a free-standing (110) film of 8 cation layers cut from polar orthorhombic (Pca21) HfO2, polar axis c, at -3% biaxial strain, bare
functional: one-shot HSE06 on r2SCAN+rVV10 orbitals and geometries
remark: not checked against measurements
parent-crystal energy at the film's strain, referenced to the bulk monoclinic P21/c phase at zero strain: 171.1 meV per cation

splitting of SiI2CH3* into CH3* and SiI2* on the Mo3Si(110) surface with silicon as the outermost layer
functional: optB88-vdW//rev-vdW-DF2
remark: not checked against measurements
energy change of the surface reaction, each species adsorbed on its own: 0.38 eV

diamond cubic Si (Fd-3m), substitutional zinc atom paired with fluorine at an interstitial site (Zn_Si–F_i), charge 0, spin 1/2, about Cs symmetry, nucleus: Si with 3 Si at 2.32 to 2.34 Å and 1 Zn at 2.51 Å, with the most spin
functional: DD-PBE0 on HSE06 geometries
net unpaired spin inside the atomic Voronoi polyhedron: 0.273 electrons

gaseous MoCl4(NH2), name: amidotetrachloromolybdenum
functional: ωB97M-V without VV10//ωB97X-D3(BJ)
electric dipole moment: 2.51 D

elementary step cyclo[C(CHCH)CHCHCHCHCH]* + O* -> cyclo[C(CHC)CHCHCHCHCH]* + OH* on the Ru(0001) surface
functional: rev-vdW-DF2
remark: this method missed its lab check
activation barrier from reactants adsorbed at infinite separation: 1.45 eV

an N dangling bond (backed by two Si) near the interface of Si3N4 on the polar faces of Al0.25Ga0.75N, 3.3 Å into the amorphous Si3N4 from interface 2, the N face, (000-1), of Al0.25Ga0.75N against Si3N4, total charge 0, reaction: N• + H2 → N-H + H
functional: DFT-HSE06
remark: one path at one site in one model; the released atom ends up bonded, not free; an end point may not be fully relaxed; more than one step, with one saddle converged; the reactants have a lower arrangement; not checked against measurements
forward activation energy: 0.41 eV

OH-terminated amorphous InGaZnO4 (6.9 OH nm⁻²), N atom (bonded to 2 C and Zr, and to Ga of the surface; N-C 1.47 Å, N-Zr 2.35 Å, N-surface Ga 2.16 Å) of intact adsorbed ZrCp(NMe2)3, 0.86 nm⁻² coverage
functional: PBEsol ΔSCF on r2SCAN+rVV10 geometries
remark: its lab check passed, but had no case like this; one small patch, and a learned potential made the glass; the surface is metastable, as it has a lower form; at best metastable, as a reacted form is lower
N 1s BE (vs. E_vac of the adsorbate-free surface, one-point calibration to experiment): 403.17 eV

In-Ga-Zn oxide (amorphous, 2:1:2 metal atomic ratio), O atom (bonded to 1 Ga and 2 Zn; 3.64 Å from the defect) at interstitial H (charge +1; as a hydroxyl; nearest metals Ga at 2.4 Å, In at 2.4 Å, In at 2.7 Å, Zn at 2.8 Å and Zn at 3.0 Å)
functional: HSE06 on r2SCAN geometries
remark: such values missed their lab check; a learned potential made the glass
C_Q (e²qQ/h) of ¹⁷O: 5.17 MHz

isolated neutral Cr–Hg diatomic system, energies in the center-of-mass system, collision at zero impact parameter, lowest state found
functional: scalar-relativistic LDA
remark: not checked against measurements
closest-approach distance at 1 eV: 2.101 Å
closest-approach distance at 3 eV: 1.934 Å
closest-approach distance at 10 eV: 1.686 Å
closest-approach distance at 30 eV: 1.421 Å
closest-approach distance at 100 eV: 1.120 Å
closest-approach distance at 300 eV: 0.876 Å

GaAs (F-43m) with Ge on 3.12% of the As sites (6.9×10²⁰ cm⁻³), periodic array of neutral dopants, at the undoped r2SCAN lattice, no spin-orbit coupling
functional: LAK on r2SCAN geometries
remark: not checked against measurements
conduction band energy at the L point with respect to the CBM in the pristine host: 0.269 eV
change in L-valley energy upon doping, measured from the conduction band edge: -0.006 eV

reaction MoCp2* → Mo(cyclo[CCHCHCHCH])(Cp)* + H* on Mo(321)
functional: rev-vdW-DF2
remark: this method puts whole depositions too far uphill
energy change of the surface reaction, each species adsorbed on its own: -0.58 eV

Al3Nb (I4/mmm), randomly placed Al atoms on Nb sites, D022 structure, 12.0 per 100 lattice sites, or 48% of the Nb sites
functional: DFT-PBEsol
remark: a cell changed shape, which a film might not allow
minimum Nb–Nb nearest-neighbor distance: 3.74 Å
shortest Nb–Al distance: 2.68 Å
minimum Al–Al nearest-neighbor distance: 2.68 Å

single Pd adatom on free-standing monolayer h-BN with one B monovacancy under 6% biaxial tensile strain
functional: RPBE on r2SCAN+rVV10 geometries
remark: the same calculation in r2SCAN+rVV10 missed its lab check
E_sheet + E_free atom − E_sheet+atom at the most stable site: 5.09 eV
energy of the transition state for crossing the sheet, with the free atom as zero: -4.36 eV
most favorable site energy, adatom on the perfect sheet as reference: -4.31 eV
saddle-point energy for permeation through the sheet, relative to an adatom on the pristine sheet: -3.57 eV

a-Si3N4 with an areal density of 4.3 per nm² for NH2 and 4.3 per nm² for NH, MoCl5 adsorbed on a full inhibitor layer of acetic acid (bound by AcOH + NH2* → C2H3O2* + NH3; 4.3 per nm²), A = 1.16 nm², P = 10 Pa
functional: transition-state theory on r2SCAN+rVV10
remark: not checked against measurements; one patch of a glass that a learned potential made; the slab has a lower form; with estimated vibrations
log10(equilibrium coverage) of the molecularly adsorbed species at 400 °C, as a fraction of sites and with reactions neglected: -8.9

LaF3(0001), reaction La* + 3 F* + 2 Hacac(g) → La vacancy + LaF(acac)2(g) + 2 HF(g) at a top La atom (originally bonded to 9 F), 1.33 nm² surface cell
functional: r2SCAN+rVV10
remark: this method missed its lab check on which materials etch
total reaction energy per atom removed: 5.69 eV

reaction Ir(cod)(Cp)* + O* → Ir(Cp)* + cyclo[CH(O)CH2CH2CHCHCH2CH2CH]* on Ir(111), cod: 1,5-cyclooctadiene
functional: rev-vdW-DF2
remark: this method missed its lab check; the path may rise further; only an estimate, as no saddle converged
activation barrier from reactants adsorbed at infinite separation: 0.15 eV

TiN(111) with a full monolayer of O at the next-layer N lattice sites and 1/3 ML H bonded to O, bis(dimethylamino)dimethylsilane adsorbed, 0.93 nm² supercell
functional: RPBE//r2SCAN+rVV10
remark: not checked against measurements
molecular ΔE_ads (negative for binding): 0.22 eV

amorphous SiO2 surface with an OH density of 4.1 nm⁻², reaction C4H11O2Si* + H* → C4H10 + H2O2Si* at a full inhibitor layer of butyltrihydroxysilane (bound by Si(nBu)(OH)3 + H* → SiC4H11O2* + H2O; 2.8 per nm²), 1.45 nm² supercell
functional: r2SCAN+rVV10
remark: this method missed its lab check on layers' densities and losses; one patch of a glass that a learned potential made; the slab has a lower form
ΔE_rxn to the adsorbed products: -0.99 eV
reaction energy ΔE, products fully separated: -0.61 eV
E_des of the gaseous product: 0.38 eV

an isolated pair of neutral Ca and Ti atoms, lowest electronic state found, head-on collision, by centre-of-mass energy
functional: scalar-relativistic MP2
remark: not checked against measurements; less sure, as one determinant describes the pair poorly
closest-approach distance at 3 eV: 1.908 Å

SiClCH3* → CH3* + SiCl* on Si-terminated PtSi(011) (b < a < c)
functional: harmonic transition-state theory on r2SCAN+rVV10//rev-vdW-DF2
remark: the same calculation in rev-vdW-DF2 missed its lab check on barriers
lg(k_fwd/s⁻¹) at 200 °C: 2.4
lg(k_fwd/s⁻¹) at 300 °C: 4.2
lg(k_fwd/s⁻¹) at 400 °C: 5.4
log10(k_rev/s⁻¹) at 300 °C, per site at unit coverages: -1.4

tetragonal (P42/nmc) Hf0.5Zr0.5O2 with Cr on 18.8% of the cation sites and compensating vacancies on 4.69% of the O sites, stress-free, one quasi-random Hf13Zr13Cr6O61 cell
functional: DFT-r2SCAN
remark: not checked against measurements; the tetragonal cell is distorted, and is tetragonal only on average
average high-frequency dielectric constant ε∞: 4.94

5-layer stack of WS2 in AbA BcB CbC BcB CaC stacking, bottom-up stacking notation, uppercase anions
functional: HSE06 on r2SCAN+rVV10 geometries
remark: not checked against measurements
difference in mean electrostatic potential at the atomic sites (layer 2 minus layer 1, counted from the bottom): -42.2 mV
difference in mean electrostatic potential at the atomic sites (layer 3 minus layer 2, counted from the bottom): -0.4 mV
difference in mean electrostatic potential at the atomic sites (layer 4 minus layer 3, counted from the bottom): 0.1 mV
difference in mean electrostatic potential at the atomic sites (layer 5 minus layer 4, counted from the bottom): -54.5 mV

polar o-ZrO2 with 6.25% of the cations replaced by Sr and 3.12% of the O sites left vacant as compensation, (111) film, -2% biaxial strain, Zr30Sr2O62 SQS cell, single domain, axis 1 = long axis, axis 3 ∥ P (fluorite reference)
functional: DFT (LDA)
remark: not checked against measurements; the polar phase is strongly distorted
stress-form piezoelectric constant (e31): 0.11 C/m2
stress-form piezoelectric constant (e32): -1.59 C/m2
stress-form piezoelectric constant (e15): 0.07 C/m2
stress-form piezoelectric constant (e24): 0.82 C/m2

hydroxylated monoclinic ZrO2(-111), with 4.5 bridging OH per nm², tetrakis(dimethylamido)hafnium adsorbed on a full inhibitor layer of aniline (bound by aniline + OH* → C6H6N* + H2O; 2.3 per nm²), 1.33 nm² cell, gas at 10 Pa
functional: transition-state theory on r2SCAN+rVV10
remark: not checked against measurements; it binds more strongly between the inhibitors; rates may be too high at low temperature; with estimated vibrations
log10(equilibrium coverage) of the molecularly adsorbed species at 250 °C, as a fraction of sites and with reactions neglected: -6.6

the gas-phase ion-pair formation e⁻ + InMe(OMe) → In(OMe)⁺ + CH3⁻ + e⁻
functional: ωB97M-V//ωB97X-D3(BJ)
remark: not checked against measurements
0 K thermochemical threshold energy: 8.86 eV

OH-terminated amorphous Al2O3 (7.2 OH nm⁻²), C atom (bonded to 3 H and C) of intact adsorbed butanal, 0.90 nm⁻² coverage
functional: r2SCAN on r2SCAN+rVV10 geometries
remark: one small patch, and a learned potential made the glass; the surface is metastable, as it has a lower form
initial-state Bader charge of C (no core hole): 0.01 e
Bader charge on C in the core-hole state, including the charge of the hole: -1.15 e
increase in the adsorbate's Bader electron population with the core hole (an overestimate of the charge transfer): 0.06

zircon-type HfSiO4, vacancy on the hafnium sublattice (V_Hf), charge -3, spin 1/2, about Cs symmetry, nucleus: Hf with 8 O at 2.11 to 2.26 Å, 4.56 Å from the atom with the most spin
functional: r2SCAN on HSE06 geometries
remark: this charge is never the stable one
net unpaired spin inside the atomic Voronoi polyhedron: -0.001 electrons

reaction SiO* → O* + Si* on Si-terminated MnP-type RhSi(011) (axes b < a < c)
functional: RPBE//rev-vdW-DF2
remark: not checked against measurements
energy change of the surface reaction, each species adsorbed on its own: 1.13 eV

gas-phase DI process e⁻ + ZrCl2(NH2)2 → 2e⁻ + ZrCl2(NH2)⁺ + NH2
functional: CCSD(T)//ωB97X-D3(BJ)
remark: not checked against measurements
0 K thermochemical threshold energy: 11.41 eV

isolated neutral Be–Ta diatomic system, lowest-lying state found, unrestricted orbitals
functional: scalar-relativistic r2SCAN
net unpaired electron count at an internuclear distance of 1 Å: 1
net unpaired electron count at an internuclear distance of 1.1 Å: 1
net unpaired electron count at an internuclear distance of 1.2 Å: 1
net unpaired electron count at an internuclear distance of 1.3 Å: 1
net unpaired electron count at an internuclear distance of 1.4 Å: 1
net unpaired electron count at an internuclear distance of 1.5 Å: 1

EI fragmentation InF2(NH2) + e⁻ → [NH2]⁺ + InF2 + 2e⁻ (gas phase)
functional: PBE0-D3(BJ)//ωB97X-D3(BJ)
remark: not checked against measurements
0 K thermochemical threshold energy: 13.85 eV

amorphous In-Ga-Zn oxide (In:Ga:Zn = 10:1:1), In atom (bonded to 5 O at 2.09 to 2.25 Å), defect-free, quenched sample 4
functional: HSE06 on r2SCAN geometries
remark: such values missed their lab check, which had only other elements; a learned potential made the glass
¹¹⁵In C_Q: 363 MHz